First-principles data

* hexagonal Ca₂RhIn₃(10-10) slab (P6₃/mmc), t_film = 5.1 Å: DFT-r2SCAN work function 3.09 eV
* TaNb2Ru5 (Pbam), (100) surface, 8.1 Å film: HISS work function 4.07 eV
* tetragonal CaTi₂Ga₄ (I4/mmm), neutral Gaᵢ defect, 28-atom supercell: DFT-r2SCAN N(E) within ~0.4 eV of EF 0.626 states/eV per atom
* rhombohedral Ca₃Pd₈Au (R3m), Zn_Au defect, sublattice concentration 1/4: DFT-r2SCAN N(E) within ~0.4 eV of EF 0.517 states/eV per atom
* MgCu9In2 (C2/m): HSEsol N(E) within ~0.4 eV of EF 0.297 states/eV per atom
* monoclinic In₂GaP₂As (Cm), Pb_In defect (next to 1 As and 3 P), sublattice concentration 1/12: DFT-HSE06 (remark: doubtful: it includes the strain energy of another functional's geometry) substitution energy E_sub 1.83 eV
* hexagonal gallium sesquisulfide (P6₁), Ge_S defect (site 3 of 3), sublattice concentration 1/18: r2SCAN+rVV10 substitution energy E_sub 2.36 eV
* Li2BaSiSSe3 (Cm): DFT-PBEsol harmonic mean of the directional hole effective masses 0.713 mₑ, shear modulus (VRH average) 19.90 GPa, VRH-averaged elastic modulus E 51.03 GPa, Poisson's ratio from the Hill-averaged bulk and shear moduli 0.282, polycrystalline longitudinal sound velocity 4.094 km s⁻¹, aggregate shear-wave velocity VS 2.255 km s⁻¹
* CuSe2, (10-10) film, about 10 Å thick: DFT-PBEsol unit-cell parameter a 3.789 angstrom, unit-cell parameter b 9.701 angstrom, avg. NN distance rNN 2.405 angstrom, thickness d from the bottommost to the topmost atom 8.633 angstrom
* tetragonal BaSiN₂ (I-42d): LAK onset energy of strong light absorption (abs. coeff. 10/μm) 3.257 eV, reflectance at 589 nm 17.47 %, refractive index n (λ = 589 nm) 2.436, imaginary part of the refractive index at 589 nm 0.000, refractive index n (λ = 193 nm) 2.539, imaginary part of the refractive index at 193 nm 1.201
* rhombohedral FrRb₂Ag₃Sb₂ (R-3m), neutral V_Fr defect, 32-atom supercell: HLE17 (remark: doubtful) M_tot per cell 0.989 Bohr magnetons
* tetragonal Rb₂PdAgF₆ (I4/mmm), Ba_Rb defect, sublattice concentration 1/6: mBEEF (remark: doubtful: it includes the strain energy of another functional's geometry) substitution energy E_sub -3.06 eV
* NiTi martensite(001) slab, t_film = 13.9 Å: DFT (LDA) N(E) within ~0.2 eV of EF 0.896 states/eV per atom
* orthorhombic ScZrRuIr (Imm2): MS-B86bl N(E) within ~0.4 eV of EF 0.332 states/eV per atom
* cubic CuIn₄AlO₈ (F-43m), neutral V_In defect, vs. pure elements, 28 atoms/cell: DFT-r2SCAN formation energy 3.08 eV
* monoclinic Hg₂Zn₃S₄Se (Cm): DFT-PBEsol harmonic mean of the directional hole effective masses 0.207 mₑ, shear modulus (VRH average) 24.75 GPa, VRH-averaged elastic modulus E 66.16 GPa, Poisson's ratio from the Hill-averaged bulk and shear moduli 0.337, polycrystalline longitudinal sound velocity 4.074 km s⁻¹